PBE0-D4//rev-vdW-DF2 predicts that the sublimation Fe2(hmds)2(NHtBu)2(s) → Fe2(hmds)2(NHtBu)2(g) (molecular crystal, space group P21/c, 2 formula units per primitive cell, an ordered model of a disordered crystal) (remark: the same calculation in rev-vdW-DF2 missed its lab check on differences between like compounds; the crystal's bond lengths may be wrong, to judge by measurements) has an energy of sublimation in the static-lattice approximation of 122.5 kJ/mol, a Δ_subH at 298 K (approximated by static Δ_subE − 2RT) of 117.6 kJ/mol and a DFT-D4 dispersion term in the electronic sublimation energy of 145.8 kJ/mol.

HISS predicts that a Si vacancy near the interface of a pseudomorphic Ge layer grown on Si(001) (7.5 Å into the Si from interface 1, at a site bonded to 4 Si) (remark: one site in one model; one charge is only metastable; the same calculation in HSE06 missed its lab check) has a defect level (0/-1) above E_V of germanium of -0.12 eV.

RPBE//r2SCAN+rVV10 gives the reaction O-GaMe2* + H2O → O-GaMe(OH)* + CH4 (co-reactant's ligand exchange; following O-H* + GaMe3 → O-GaMe2* + CH4; the grafted Ga is bonded to one O and one OH of the surface) on (-111) surface of monoclinic HfO2, hydroxylated with 2.3 terminal and 2.3 bridging OH per nm² (1.31 nm² cell) (remark: not checked against measurements) an adsorption energy prior to reaction (negative values indicate binding) of -0.73 eV, an E_rxn (non-interacting reactants to non-interacting products) of -1.56 eV, a pre-desorption reaction energy E_rxn (vs. separated reactants) of -1.34 eV and a desorption energy of the gaseous byproduct of -0.22 eV.

r²SCAN gives the complex formed by an interstitial F atom and substitutional Ge on the Si site in 4H-SiC (P6_3mc) (4H polytype, charge -1, on the Si site with 4 C at 1.88 to 1.89 Å) an atoms-in-molecules (AIM) charge of one carbon atom 3.0 Å from the defect's center of -2.49 e, an average Bader charge of 2 Si atoms 3.1 Å from the defect center of 2.79 e, an average Bader charge of 2 C atoms 3.3 Å from the defect center of -2.74 e, an average Bader charge of 2 Si atoms 3.4 Å from the defect center of 2.79 e, an atoms-in-molecules (AIM) charge of one silicon atom 4.0 Å from the defect's center of 2.78 e and an atoms-in-molecules (AIM) charge of one silicon atom 4.6 Å from the defect's center of 2.79 e.

r2SCAN+rVV10//rev-vdW-DF2 predicts that the reaction IrCl(CO)* → IrCl* + CO* on Si-terminated IrSi(011) (axes b < a < c) precovered with 2.5 Cl per nm² (1.57 nm² cell) (remark: the same calculation in rev-vdW-DF2 missed its lab check on clean surfaces' barriers) has a reverse reaction barrier with respect to separately adsorbed products of 0.57 eV and a transition-state energy relative to that on the clean surface, both referenced to the gas phase of 0.13 eV.

GGA-PBEsol gives Co (Fm-3m) (in tension along [111], other stresses relaxed) (remark: past the first instability in PBEsol) an ε_trans along [1-10] at ε_axial = +27.5% of -3.1 %, an ε_trans along [1-10] at ε_axial = +30% of -3.3 % and an ε_trans along [1-10] at ε_axial = +32.5% of -3.4 %.

GGA-PBEsol gives zincblende AlN with 16.7% Fe cation substitution (stress-free, one quasi-random Al40Fe8N48 cell) (remark: not checked against measurements; an electronic state is unsure) a lattice parameter a of 4.391 Å.

r2SCAN+rVV10 with HSE06 band edges predicts that interstitial Ru in Al2SbAs (P-4m2) (an ordered alloy) (remark: a lower state may be missing; a charge may not be stable) has a maximum stable charge state, q_max of 2 e.

r2SCAN+rVV10 gives t-ZrO2 (space group P42/nmc) co-doped with 3.12% La and 3.12% Sc on cation sites plus 1.56% compensating V_O per O site (stress-free, one quasi-random Zr30LaScO63 cell) (remark: not checked against measurements) a shortest axis of the pseudocubic unit cell of 5.102 Å, an intermediate pseudo-cubic cell parameter of 5.105 Å and a largest pseudocubic lattice parameter of 5.197 Å.

optB88-vdW on rev-vdW-DF2 geometries predicts that an ordered monolayer of the carboxylic acid C12H24O2 (R-COOH → RCOO* + H*, R = undecyl, H* on a surface anion) on adsorbate-free wurtzite-structure ZnO(10-10) (4.47 molecules per nm², 3 per cell) (remark: not checked against measurements) has an energy change per molecule on reaction of the gas with the uncoated surface (negative if energy is released) of -3.27 eV.

RPBE on rescaled r2SCAN geometries gives a freestanding nanowire (growth direction [100], diameter 0.99 nm) of TaN (Fm-3m) (32 atoms per repeat, as Ta16N16) (remark: functionals differ widely on its moments) a largest atomic moment, m_max of 0.09 μB, a minimum local magnetic moment (negative if antiparallel to the largest) of 0.00 μB and a summed site magnetic moments Σm_i per 32-atom cell of 0.95 μB.

r2SCAN+rVV10//rev-vdW-DF2 gives the I-transfer step SiI2N(C(CH3)(NCH(CH3)2))(CH(CH3)2)* → SiIN(C(CH3)(NCH(CH3)2))(CH(CH3)2)* + I* on the Ni/Si-terminated NiSi(010) surface (axes b < a < c) (remark: the same calculation in rev-vdW-DF2 missed its lab check) an E_a from the adsorbed reactant of 0.11 eV.

HISS gives an O vacancy plus H close to the interface between amorphous HfO2 and a MoS2 monolayer (1.1 Å into the amorphous HfO2 from interface 1) (remark: one site in one model; a metastable level in HSE06; the passivant doesn't stay bonded at the defect; includes a wider rearrangement of the stack; a broken-symmetry spin state; its depth differs with its charge; the same calculation in HSE06 missed its lab check) a CTL (0/-1) referenced to the VBM of single-layer MoS2 of 1.87 eV.

HSE gives Ag on Ge's site in rutile GeO2 (P42/mnm) (charge -1, spin 1, about D2h symmetry, nucleus: O with 2 Ge at 1.82 Å and 1 Ag at 2.04 Å, 2.04 Å from the atom with the most spin, mean of 2 alike) a net p-electron spin within the atom's projector augmented-wave sphere of 0.114 electrons.

rev-vdW-DF2 gives N impurity at the coincidence-matched Mo(110)/bilayer-graphene heterointerface (one solute atom per 1.12 nm², matched at 16:22 surface cells, rotated by 6.2°, graphene strained by -0.1% and -2.6%) (remark: the same calculation in r2SCAN missed its lab check; an idealized interface, with no sites tried inside the graphene) a change in work of separation per solute atom (Rice-Wang model, solute left on the graphene surface, negative for embrittlement) of 5.02 eV.

r2SCAN+rVV10 gives the reaction HF(g) → HF(surface, split or whole) on hydroxylated, reconstructed SrO-terminated (001) surface of tetragonal SrTiO3, with OH bridging two Sr and lattice OH, after adsorbing 5.0 HF per nm² (1.21 nm² cell) (remark: not checked against measurements; a rebuilt layer, which a real surface needn't reach) a mean reaction energy between zero coverage and this coverage of -1.71 eV and a mean differential reaction energy over the coverage step from 3.3 per nm² to this coverage of -1.58 eV.